DFT results

| crystal | symmetry | case | functional | remark | result |
|---|---|---|---|---|---|
| monoclinic HfO2 | P21/c | Si_Hf–Y_Hf pair, charge 0, spin 1/2, about C1 symmetry, nucleus: Si with 5 O at 1.67 to 1.84 Å, part of the defect, 2.95 Å from the atom with the most spin | r²SCAN on HSE06 geometries | a lower, rearranged state exists | net spin on the atom (in its Voronoi cell) -0.005 electrons |
| wurtzite GaN | P63mc | Fe_Ga–N_i pair, charge +2, spin 2, about C1 symmetry, nucleus: Fe with 5 N at 1.93 to 2.04 Å, part of the defect and with the most spin | PBEsol on HSE06 geometries | may be spin-contaminated | net spin on the atom (in its Voronoi cell) 3.252 electrons |
| α-quartz O2Si | P3221 | Hf_Si–Mg_Si pair, charge -1, spin 1/2, about C1 symmetry, nucleus: Si with 4 O at 1.58 to 1.62 Å, 4.99 Å from the atom with the most spin | PBEsol on HSE06 geometries | HSE06, which gave the structure, may spread the hole too far | net spin on the atom (in its Voronoi cell) 0.001 electrons |
| diamond cubic Si | Fd-3m | Sb_Si–Se_Si pair, charge 0, spin 1/2, about C3v symmetry, nucleus: Si with 4 Si at 2.36 Å, 5.8 Å from the atom with the most spin, mean of 6 alike | DD-PBE0 on HSE06 geometries | probably depends on the cell's size | net spin on the atom (in its Voronoi cell) 0.007 electrons |
| HfO4Zr | Pc | La_Zr–H_i pair, polar orthorhombic phase, Hf and Zr in alternate (001) planes, charge -1, spin 1/2, about C1 symmetry, nucleus: Hf with 7 O at 2.06 to 2.23 Å, 3.37 Å from the atom with the most spin | DD-PBE0 on HSE06 geometries | this charge is never the stable one | net spin on the atom (in its Voronoi cell) 0.022 electrons |
| bixbyite O3Y2 | - | Ca_Y–N_O pair, charge +1, spin 1/2, on the Y site with 6 O at a mean 2.28 Å, about C1 symmetry, nucleus: Y with 5 O at 2.21 to 2.33 Å and 1 N at 2.61 Å, 2.61 Å from the atom with the most spin | HSE06 hybrid DFT | - | net spin on the atom (in its Voronoi cell) 0.015 electrons; net s spin on the atom (in its PAW sphere) 0.001 electrons; net p spin on the atom (in its PAW sphere) 0.010 electrons; net d spin on the atom (in its PAW sphere) 0.011 electrons; net f spin on the atom (in its PAW sphere) 0.003 electrons |
| 4H-SiC | P63mc | vanadium (V, which isn't a vacancy) on Si's site next to a vacancy of Si, 4H polytype, charge -2, spin 1/2, on the hexagonal site of Si and the quasi-cubic site of Si, about C1 symmetry, nucleus: C with 4 Si at 1.88 to 1.91 Å, 2.93 Å from the atom with the most spin | r²SCAN on HSE06 geometries | the ground state is unsure | net spin on the atom (in its Voronoi cell) 0.049 electrons |
| hexagonal La2O3 | - | Fe_La, charge +1, spin 3, about Cs symmetry, nucleus: Fe with 4 O at 1.90 to 1.92 Å, part of the defect and with the most spin | HSE06 hybrid DFT | - | net spin on the atom (in its Voronoi cell) 4.186 electrons; net s spin on the atom (in its PAW sphere) 0.017 electrons; net p spin on the atom (in its PAW sphere) 0.056 electrons; net d spin on the atom (in its PAW sphere) 4.035 electrons |
| zinc blende AsGa | F-43m | C_As–V_As pair, charge -1, spin 1/2, about C1 symmetry, nucleus: Ga with 3 As at 2.50 to 2.65 Å and 1 Ga at 2.84 Å, 3.51 Å from the atom with the most spin | PBEsol on HSE06 geometries | this charge is never the stable one | net spin on the atom (in its Voronoi cell) 0.046 electrons |
| monoclinic ZrO2 | P21/c | Tc on Zr's site, charge +1, spin 1, about C1 symmetry, nucleus: Tc with 7 O at 1.92 to 2.17 Å, part of the defect and with the most spin | DD-PBE0 on HSE06 geometries | - | net spin on the atom (in its Voronoi cell) 1.587 electrons |
| HfO4Si | I41/amd | Ti_Hf–V_O pair, charge +1, spin 1/2, about Cs symmetry, nucleus: Ti with 7 O at 2.02 to 2.50 Å, part of the defect and with the most spin | HSE06 hybrid DFT | - | net spin on the atom (in its Voronoi cell) 0.920 electrons; net s spin on the atom (in its PAW sphere) 0.005 electrons; net p spin on the atom (in its PAW sphere) 0.007 electrons; net d spin on the atom (in its PAW sphere) 0.874 electrons |
| beta-Si3N4 | P63/m | Hf on Si's site next to P on Si's site, charge 0, spin 1/2, about C1 symmetry, nucleus: Si with 4 N at 1.68 to 1.76 Å, 2.93 Å from the atom with the most spin | DD-PBE0 on HSE06 geometries | this charge is never the stable one | net spin on the atom (in its Voronoi cell) 0.071 electrons |
| monoclinic Ga2O3 | - | Si_Ga–Ti_Ga pair, charge +1, spin 1/2, on the Ga site with 4 O at a mean 1.84 Å and the Ga site with 6 O at a mean 2.00 Å, about Cs symmetry, nucleus: Si with 4 O at 1.64 to 1.65 Å, part of the defect, 3.31 Å from the atom with the most spin | PBEsol on HSE06 geometries | - | net spin on the atom (in its Voronoi cell) 0.001 electrons |
| wurtzite AlN | P63mc | Sc on Al's site next to Ti on Al's site, charge -1, spin 1, about Cs symmetry, nucleus: Ti with 4 N at 2.03 to 2.22 Å, part of the defect and with the most spin | HSE06 hybrid DFT | - | net spin on the atom (in its Voronoi cell) 1.427 electrons; net s spin on the atom (in its PAW sphere) 0.013 electrons; net p spin on the atom (in its PAW sphere) 0.013 electrons; net d spin on the atom (in its PAW sphere) 1.286 electrons |
| tetragonal rutile O2Sn | - | Rh_Sn, charge 0, spin 1/2, about D2h symmetry, nucleus: Sn with 6 O at 2.06 to 2.07 Å, 5.87 Å from the atom with the most spin, mean of 4 alike | HSE06 hybrid DFT | - | net spin on the atom (in its Voronoi cell) 0.000 electrons |
| cubic GaP | - | Si_Ga–Si_Ga pair, charge +1, spin 1/2, about C2v symmetry, nucleus: Ga with 4 P at 2.34 to 2.37 Å, 3.86 Å from the atom with the most spin, mean of 2 alike | HSE06 hybrid DFT | - | net spin on the atom (in its Voronoi cell) 0.045 electrons; net s spin on the atom (in its PAW sphere) 0.015 electrons; net p spin on the atom (in its PAW sphere) 0.018 electrons; net d spin on the atom (in its PAW sphere) 0.004 electrons |
| zinc blende InP | F-43m | S_P–V_P pair, charge +1, spin 1/2, about C1 symmetry, nucleus: In with 4 P at 2.55 to 2.56 Å, 4.23 Å from the atom with the most spin | r²SCAN on HSE06 geometries | this charge is never the stable one | net spin on the atom (in its Voronoi cell) 0.017 electrons |
| sinoite (N2OSi2) | - | Mn_Si, charge 0, spin 3/2, about C1 symmetry, nucleus: Si with 1 O at 1.62 Å and 3 N at 1.72 to 1.73 Å, 3.13 Å from the atom with the most spin | r²SCAN on HSE06 geometries | - | net spin on the atom (in its Voronoi cell) 0.012 electrons |